Simulation summary

[rev-vdW-DF2] H-passivated Si(100)-2×1 surface made up of H–Si–Si–H dimers, band of the Si-H stretch of SiH bonded to three Si (the higher in wavenumber of 2 such; one mode per cell) at the reacting site after the step Si-H* + Hf(MeCp)2Me(OMe) → Si-Hf(MeCp)2(OMe)* + CH4, 1.2 nm² cell (remark: the product may have lower forms): harmonic frequency = 2122 cm⁻¹
[DFT (r2SCAN)] hexagonal La2O3 (P-3m1, no. 164), pair made of a substitutional Si impurity at the La site and interstitial H, charge 0, Cs symmetry, local vibrational mode: the 5th highest of 7 (remark: its lab check passed, but had no case like this): harmonic vibrational frequency = 805 cm⁻¹, wavenumber ν̃ in the harmonic approximation for ²H on the defect's H site = 800 cm⁻¹, wavenumber ν̃ in the harmonic approximation (Si-30 replacing Si-28 on the defect's Si site) = 804 cm⁻¹
[r2SCAN+rVV10] amorphous SiO2 with 4.1 OH per nm², band of the bend of OH bonded to Si (mixed with the bend of OH bonded to Ru and Si; Si-O stretch of OH bonded to Si; the higher in wavenumber of 2 such; one mode per cell) at the reacting site before the step O-H* + O-Ru(C5H5)* → (O)2Ru* + CpH (earlier: RuCp2 binds at O-H and loses Cp as CpH), 1.5 nm² cell (remark: such values missed their lab check in r2SCAN+rVV10; one small patch, and a learned potential made the glass): harmonic frequency = 992 cm⁻¹
[rev-vdW-DF2] InAs(110), clean surface, band of the Hf-Cl stretch of Cl bonded to Hf (the lower in wavenumber of 2 such; one mode per cell) at the reacting site after the step HfCl4 → HfCl3* + Cl*, 1.6 nm² cell (remark: the product may have lower forms): harmonic frequency = 345 cm⁻¹
[RPBE at r2SCAN's lattice] 4H-SiC, pair made of a substitutional Mg impurity at the Si site and a substitutional vanadium impurity at the Si site, 4H polytype, charge +1, Cs symmetry, local vibrational mode: the 3rd highest of 4, mostly of atoms other than the defect's Mg, in a phonon gap (remark: its lab check passed, but had no case like this): harmonic vibrational frequency = 649 cm⁻¹
[r2SCAN+rVV10] clean Mo(110), band of the antisymmetric C-H stretch of CH3 bonded to O (2 modes per cell) at the reacting site before the step OMe* → O* + CH3* (earlier: OMe is adsorbed alone), 1.1 nm² cell (remark: such values missed their lab check in r2SCAN+rVV10): harmonic freq. (intensity-weighted avg.) = 3096 cm⁻¹, anharmonic frequency (Morse estimate) = 2965 cm⁻¹, harmonic freq. (deuterated, H → D) = 2298 cm⁻¹
[r2SCAN+rVV10] a-InGaZnO4 (6.9 OH/nm²), loss peak (mostly the O-H stretch of weakly hydrogen-bonded OH bonded to Ga) in the infrared difference spectrum (after less before, reacting groups only, field normal to the surface, 20 cm-1 line width) of the step O-SiH2(NHtBu)* + H2O → O-SiH2(OH)* + tBuNH2 (earlier: SiH2(NHtBu)2 binds at O-H and loses NHtBu as tBuNH2), 1.2 nm² cell (remark: such values missed their lab check in r2SCAN+rVV10; one small patch, and a learned potential made the glass; the product may have lower forms): harmonic frequency = 3817 cm⁻¹
[rev-vdW-DF2] MgO(111) bearing 13.1 bridging OH per nm², band of the antisymmetric C-H stretch of CH3 bonded to N (3 modes per cell) at the reacting site after the step O-H* + Hf(NMe2)4 → O-Hf(NMe2)3* + HNMe2, 0.9 nm² cell (remark: such values missed their lab check in r2SCAN+rVV10; the product may have lower forms): harmonic freq. (intensity-weighted avg.) = 2970 cm⁻¹
[r2SCAN+rVV10] diamond (111) slab with every top-layer C capped by a single H, band of the symmetric C-H stretch of CH3 bonded to N (6 modes per cell) at the reacting site after the step C-H* + Hf(NMe2)4 → C-Hf(NMe2)3* + HNMe2, 0.9 nm² cell (remark: the product may have lower forms): harmonic freq. (intensity-weighted avg.) = 2923 cm⁻¹, anharmonic frequency (Morse estimate) = 2794 cm⁻¹, harmonic freq. (deuterated, H → D) = 2101 cm⁻¹
[DFT (PBEsol)] hydroxylated m-ZrO2(001) surface at a bridging OH coverage of 7.5 nm⁻², band of the bend of OH bonded to two Zr (the 3rd highest in wavenumber of 4 such; 3 modes per cell) at the reacting site before the step O-H* + SiMe3(NMe2) → O-SiMe3* + HNMe2, 1.1 nm² cell (remark: such values missed their lab check in r2SCAN+rVV10; less sure, as it couples to atoms that were held): harmonic freq. (intensity-weighted avg.) = 602 cm⁻¹
[RPBE at r2SCAN's lattice] zinc blende GaP (F-43m, no. 216), pair made of a substitutional Si impurity at the Ga site and a substitutional Zn impurity at the Ga site, charge 0, Cs symmetry, local vibrational mode: the highest of 3, mainly a stretch of P-Si: harmonic vibrational frequency (64-site supercell, single k-point) = 467 cm⁻¹
[PBEsol at r2SCAN's lattice] rutile GeO2 (P42/mnm, no. 136), pair made of a substitutional Ga impurity at the Ge site and a substitutional N impurity at the O site, charge +4, C1 symmetry, local vibrational mode: the highest of 2 found about its light atoms, mainly a stretch of O-N (remark: its lab check passed, but had no case like this): harmonic vibrational frequency = 1240 cm⁻¹
[r2SCAN+rVV10] HfO2(-111) (monoclinic, hydroxylated, terminal OH 2.3/nm², bridging OH 2.3/nm²), loss peak (mostly the O-H stretch of hydrogen-bonded OH bonded to two Hf; the higher in wavenumber of 2 such) in the infrared difference spectrum (after less before, reacting groups only, field normal to the surface, 20 cm-1 line width) of the step O-H* + O-MoO2Cl* → (O)2MoO2* + HCl (earlier: MoO2Cl2 binds at O-H and loses Cl as HCl), 1.3 nm² cell (remark: such values missed their lab check in r2SCAN+rVV10; other bonds also changed, which the equation doesn't show; the product may have lower forms): harmonic frequency = 3670 cm⁻¹
[DFT (r2SCAN)] theta-Al2O3, pair made of a substitutional N impurity at the O site and a substitutional N impurity at the O site, charge +2, at a 3-fold site of O, Ci symmetry, local vibrational mode: the only one, mainly a stretch of N-N (remark: its lab check passed, but had no case like this): harmonic vibrational frequency = 1502 cm⁻¹, harmonic vibrational wavenumber after double ¹⁴N → ¹⁵N substitution of the defect's two N atoms = 1452 cm⁻¹
[RPBE at r2SCAN's lattice] alpha-GaN, pair made of a substitutional Be impurity at the Ga site and a N monovacancy, charge 0, C3v symmetry, local vibrational mode: the 2nd highest of 3, 2-fold degenerate, in a phonon gap (remark: its lab check passed, but had no case like this): harmonic vibrational frequency = 444 cm⁻¹
[DFT (PBEsol)] NH2/H-terminated AlN(10-10) (one NH2 on each surface Al, one H on each surface N), band of the bend of NH bonded to Al and Hf (mixed with the antisymmetric Hf-N stretch of NH2 bonded to Hf; the lower in wavenumber of 2 such; one mode per cell) at the reacting site after the step N-H* + N-Hf(NH2)3* → (N)2Hf(NH2)2* + NH3 (earlier: HfCl4 binds at N-H and loses Cl as HCl, then NH3 replaces the grafted group's Cl with NH2, releasing HCl (three times)), 0.9 nm² cell (remark: the product may have lower forms): harmonic frequency = 551 cm⁻¹